| Crystal | Case | Theory | Remark | Shortest edge of the pseudocubic cell [Å] | Middle edge of the pseudocubic cell [Å] | Longest edge of the pseudocubic cell [Å] |
|---|---|---|---|---|---|---|
| t-ZrO₂:K (P42/nmc) with 6.25% K on the cation sublattice and 4.69% charge-compensating V_O on the O sublattice | cell and ions relaxed to zero stress, single Zr₃₀K₂O₆₁ SQS cell | r2SCAN+rVV10 | not checked against measurements; the tetragonal cell is distorted, and is tetragonal only on average; nearer to cubic than to tetragonal | 5.133 | 5.133 | 5.160 |
| Hf₀.₅Zr₀.₅O₂:Y,Mo (12.5 and 6.25 cat%, respectively) in the monoclinic P21/c phase | cell and ions relaxed to zero stress, single Hf₁₃Zr₁₃Y₄Mo₂O₆₄ SQS cell | r2SCAN | not checked against measurements | 5.162 | 5.225 | 5.336 |
| antipolar Pbca-ZrO₂ with 6.25% of the host cations replaced by barium and 3.12% of the oxygen sites left vacant to compensate | in-plane lattice fixed to the polar phase's (111) plane at -2% biaxial strain, most stable orientation of this phase, one Zr₃₀Ba₂O₆₂ special quasirandom structure | PBEsol | not checked against measurements | 4.995 | 5.114 | 5.264 |
| HfO₂:Al,Mo (6.25 and 3.12 cat%, respectively) in the monoclinic P21/c phase | cell and ions relaxed to zero stress, single Hf₂₉Al₂MoO₆₄ SQS cell | LDA | not checked against measurements | 5.025 | 5.096 | 5.219 |
| oxygen-deficient ZrO₂ in the antipolar Pbca phase, with 3.12% of oxygen sites empty and no charge compensation | in its most stable orientation for a coherent match to the (111) plane of the polar polymorph under -2% biaxial strain, Zr₃₂O₆₂ supercell | r2SCAN+rVV10 | not checked against measurements | 5.004 | 5.025 | 5.223 |
| antipolar Pbca-Hf₀.₂₅Zr₀.₇₅O₂ with 6.25% of the host cations replaced by aluminum and 1.56% of the oxygen sites left vacant to compensate | cell and ions relaxed to zero stress, single Zr₂₃Hf₇Al₂O₆₃ SQS cell | LDA | not checked against measurements | 4.964 | 5.017 | 5.172 |
| Hf₀.₅Zr₀.₅O₂:Ba,Ta (3.12 and 6.25 cat%, respectively) in the monoclinic P21/c phase | cell and ions relaxed to zero stress, single Zr₁₅Hf₁₄Ta₂BaO₆₄ SQS cell | r2SCAN+rVV10 | not checked against measurements | 5.122 | 5.224 | 5.273 |
| ZrO₂:Ba,Mo (3.12 and 3.12 cat%, respectively) in the monoclinic P21/c phase | cell and ions relaxed to zero stress, single Zr₃₀BaMoO₆₄ SQS cell | r2SCAN | not checked against measurements | 5.173 | 5.250 | 5.322 |